Task: estimate the r²SCAN result for AlOF in Pnma (at 600 K).
Answer: frequency below which phonons contribute 50% of κ_L 102 cm^-1 and frequency below which phonons contribute 90% of κ_L 503 cm^-1

Task: estimate the r2SCAN+rVV10 result for ZnTe (at 300 K).
Answer: frequency below which phonons contribute 50% of κ_L 33 cm^-1 and frequency below which phonons contribute 90% of κ_L 77 cm^-1

Task: estimate the r²SCAN result for Zr2Pd2GaSb in I-42d (at 600 K).
Answer: frequency below which phonons contribute 50% of κ_L 61 cm^-1 and frequency below which phonons contribute 90% of κ_L 129 cm^-1

Task: estimate the r²SCAN result for trigonal Ca2(CN2)F2 in P-3m1, trigonal (at 300 K).
Answer: frequency below which phonons contribute 50% of κ_L 115 cm^-1 and frequency below which phonons contribute 90% of κ_L 237 cm^-1

Q: What does r²SCAN give for tetragonal Cu2MgSiS4 in I-42m, tetragonal (at 600 K)?
A: The frequency below which phonons contribute 50% of κ_L is 40 cm^-1 and the frequency below which phonons contribute 90% of κ_L is 124 cm^-1.

Q: What does r²SCAN give for cubic ZrFeIrAl in F-43m, cubic (at 600 K)?
A: The frequency below which phonons contribute 50% of κ_L is 85 cm^-1 and the frequency below which phonons contribute 90% of κ_L is 238 cm^-1.

Task: estimate the r²SCAN result for high-temperature clinoenstatite (MgSiO3) in C2/c (at 600 K).
Answer: frequency below which phonons contribute 50% of κ_L 98 cm^-1 and frequency below which phonons contribute 90% of κ_L 419 cm^-1

Task: estimate the r²SCAN result for orthorhombic Cd2ZnS3 in Imm2, orthorhombic (at 300 K).
Answer: frequency below which phonons contribute 50% of κ_L 38 cm^-1 and frequency below which phonons contribute 90% of κ_L 79 cm^-1

Task: estimate the r²SCAN result for TlCuAsO4 in C2/c (at 300 K).
Answer: frequency below which phonons contribute 50% of κ_L 47 cm^-1 and frequency below which phonons contribute 90% of κ_L 303 cm^-1

Q: What does r²SCAN give for C49 TiSi2 in Cmcm (at 600 K)?
A: The frequency below which phonons contribute 50% of κ_L is 198 cm^-1 and the frequency below which phonons contribute 90% of κ_L is 303 cm^-1.

Task: estimate the r²SCAN result for orthorhombic BaTm2ZnO5 in Pnma, orthorhombic (at 300 K).
Answer: frequency below which phonons contribute 50% of κ_L 51 cm^-1 and frequency below which phonons contribute 90% of κ_L 149 cm^-1

Q: What does r2SCAN+U give for MgCoTeO6 in P-31c (at 300 K)?
A: The frequency below which phonons contribute 50% of κ_L is 86 cm^-1 and the frequency below which phonons contribute 90% of κ_L is 185 cm^-1.

Task: estimate the r2SCAN+rVV10 result for rhombohedral MnSeS in R3m, rhombohedral (at 300 K).
Answer: frequency below which phonons contribute 50% of κ_L 72 cm^-1 and frequency below which phonons contribute 90% of κ_L 124 cm^-1

Q: What does r²SCAN give for Cr3C2 in Pnma (at 300 K)?
A: The frequency below which phonons contribute 50% of κ_L is 128 cm^-1 and the frequency below which phonons contribute 90% of κ_L is 249 cm^-1.

Task: estimate the r²SCAN result for rhombohedral Sr4SnO6 in R-3c, rhombohedral (at 300 K).
Answer: frequency below which phonons contribute 50% of κ_L 60 cm^-1 and frequency below which phonons contribute 90% of κ_L 195 cm^-1

Task: estimate the r²SCAN result for tetragonal BaMg2V2O8 in I41/acd, tetragonal (at 300 K).
Answer: frequency below which phonons contribute 50% of κ_L 54 cm^-1 and frequency below which phonons contribute 90% of κ_L 233 cm^-1

Task: estimate the r2SCAN+rVV10 result for monoclinic Mn2HfTe4 in C2/m, monoclinic (at 300 K).
Answer: frequency below which phonons contribute 50% of κ_L 38 cm^-1 and frequency below which phonons contribute 90% of κ_L 104 cm^-1

Q: What does r2SCAN+rVV10 give for rhombohedral GaS in R3m, rhombohedral (at 600 K)?
A: The frequency below which phonons contribute 50% of κ_L is 72 cm^-1 and the frequency below which phonons contribute 90% of κ_L is 133 cm^-1.

Q: What does r²SCAN give for BaLaBS4 in P21/m (at 300 K)?
A: The frequency below which phonons contribute 50% of κ_L is 35 cm^-1 and the frequency below which phonons contribute 90% of κ_L is 177 cm^-1.

Q: What does r²SCAN give for monoclinic LaAs2P3 in P21/m, monoclinic (at 300 K)?
A: The frequency below which phonons contribute 50% of κ_L is 53 cm^-1 and the frequency below which phonons contribute 90% of κ_L is 197 cm^-1.

Task: estimate the r2SCAN+U result for monoclinic ZnNi4O5 in C2/m, monoclinic (at 600 K).
Answer: frequency below which phonons contribute 50% of κ_L 78 cm^-1 and frequency below which phonons contribute 90% of κ_L 247 cm^-1

Q: What does r²SCAN give for Sr3VN3 in Cmcm (at 600 K)?
A: The frequency below which phonons contribute 50% of κ_L is 42 cm^-1 and the frequency below which phonons contribute 90% of κ_L is 208 cm^-1.

Task: estimate the r²SCAN result for A-site-ordered spinel CuInCr4S8 (at 600 K).
Answer: frequency below which phonons contribute 50% of κ_L 41 cm^-1 and frequency below which phonons contribute 90% of κ_L 146 cm^-1

Task: estimate the r²SCAN result for tetragonal La2O2Te in I4/mmm, tetragonal (at 300 K).
Answer: frequency below which phonons contribute 50% of κ_L 65 cm^-1 and frequency below which phonons contribute 90% of κ_L 325 cm^-1

Q: What does r²SCAN give for mückeite (BiCuNiS3) (at 300 K)?
A: The frequency below which phonons contribute 50% of κ_L is 25 cm^-1 and the frequency below which phonons contribute 90% of κ_L is 70 cm^-1.

Task: estimate the r2SCAN+U result for NiV2O6 in C2/c (at 600 K).
Answer: frequency below which phonons contribute 50% of κ_L 83 cm^-1 and frequency below which phonons contribute 90% of κ_L 749 cm^-1

Q: What does r2SCAN+rVV10 give for orthorhombic PaS2I in Pmmn, orthorhombic (at 600 K)?
A: The frequency below which phonons contribute 50% of κ_L is 43 cm^-1 and the frequency below which phonons contribute 90% of κ_L is 197 cm^-1.

Task: estimate the r²SCAN result for monoclinic YCuW2O8 in P2/c, monoclinic (at 300 K).
Answer: frequency below which phonons contribute 50% of κ_L 51 cm^-1 and frequency below which phonons contribute 90% of κ_L 338 cm^-1

Task: estimate the r2SCAN+rVV10 result for rhombohedral CaSnSe3 in R-3, rhombohedral (at 300 K).
Answer: frequency below which phonons contribute 50% of κ_L 35 cm^-1 and frequency below which phonons contribute 90% of κ_L 109 cm^-1

Q: What does r²SCAN give for monoclinic Rb3TlIn2O6 in C2/m, monoclinic (at 600 K)?
A: The frequency below which phonons contribute 50% of κ_L is 56 cm^-1 and the frequency below which phonons contribute 90% of κ_L is 142 cm^-1.

Q: What does r²SCAN give for Cu2MnGeS4 in I-42m (at 300 K)?
A: The frequency below which phonons contribute 50% of κ_L is 42 cm^-1 and the frequency below which phonons contribute 90% of κ_L is 71 cm^-1.

Q: What does r²SCAN give for rhombohedral ZnIn2SnO6 in R3, rhombohedral (at 600 K)?
A: The frequency below which phonons contribute 50% of κ_L is 58 cm^-1 and the frequency below which phonons contribute 90% of κ_L is 158 cm^-1.